First-principles data

* CaPbTe$_{2}$(110) slab (P4/mmm, no. 123): r2SCAN meta-GGA surface energy 0.3 J/m2
* Li2ZnSnTe4 (I-42m), (101) surface: r2SCAN+rVV10 surface energy 0.4 J/m2
* Cr$_{2}$F$_{5}$(100) slab (C2/c, no. 15): r2SCAN+rVV10 (remark: may be polar) surface energy 0.7 J/m2
* CuMg$_{2}$InSe$_{4}$(001) slab (Cm, no. 8): r2SCAN+rVV10 surface energy 0.5 J/m2